compound; symmetry; case; method; remark; result
CsH5K2Tl2; C2/m; -; SevenNet-l3i5 (machine-learned potential); doubtful: it relaxed to a cell whose proportions differ from the given one's by over 8%; formation energy from the elements 0.05 eV/atom
Ta3W2V; P4/mmm; -; SevenNet-0 (machine-learned potential); without LO-TO splitting; maximum zone-center phonon frequency (no LO-TO splitting) 192 cm-1
HfTi3Si2C6; P3m1; +1.5% biaxial strain in the (0001) plane; DFT (LDA); -; "strain energy per atom 5.437 meV per atom; mean in-plane stress σ∥ (positive = tensile) 4.772 GPa"
ordered Ga2.5In1.5N3As; P3m1; -; r²SCAN-L; doubtful: it includes the strain energy of another functional's geometry; formation energy from the elements -0.18 eV/atom
CoO; Cmc2_1; -; PBEsol+DMFT; -; "long-time d-shell moment in the paramagnet (maximum over sites) 2.811 Bohr magnetons; maximum equal-time d-shell moment 2.845 Bohr magnetons"
hexagonal NiSb; -; -; DFT (LDA); -; calculated VBM–CBM gap 0.00 eV
Ta2W5; R-3m; -; PET-OMAD-S (machine-learned potential); -; bulk modulus K 260 GPa
Ga2MgSc3; P4/mmm; -; DFT-HSE06; -; bulk modulus K 70 GPa
stannite Cu2MnSe4Sn; I-42m; +2% biaxial strain in the (001) plane, other dimensions held; DFT-r2SCAN; -; "mean nearest-neighbor separation 2.487 Å; shortest bond length from Cu to its first coordination sphere 2.451 Å; d_max from Cu to its first coordination shell 2.451 Å"
Pt3S; Cmcm; -; DFT-HSE06; -; lowest optical-branch frequency at the BZ center (negative for an imaginary mode) 37.95 cm-1
F4MoN2; P-1; +0.8% uniaxial strain along [100]; rVV10; -; "maximum site-projected spin moment 1.197 Bohr magnetons; strain energy per atom 0.397 meV per atom; tension-positive uniaxial stress 0.999 GPa"
BiGaMg2O6; R3; -; DFT-r2SCAN; -; electron effective mass 0.36 m0
HgMg2Se6Zn3; P3m1; -; TASK; -; electron effective mass 0.20 m0
AsGaInN; Pmn2_1; -; DFT-r2SCAN; without LO-TO splitting; maximum zone-center phonon frequency (no LO-TO splitting) 575 cm-1
AsGa4N3; P3m1; +3% biaxial strain in the (10-10) plane; DFT-PBEsol; -; "λ 0.452; mean free path le of conduction electrons at 300 K 10.32 nm"
Cd5MgS6; P3m1; -; DFT-r2SCAN; -; "lowest optical-branch frequency at the BZ center (negative for an imaginary mode) 27.05 cm-1; average lattice thermal conductivity at 300 K 9.694 W/m-K; basal-plane (⊥ c) lattice thermal conductivity at T = 300 K 11.01 W/m-K; directionally averaged lattice thermal conductivity at 300 K without isotope scattering 10.09 W/m-K"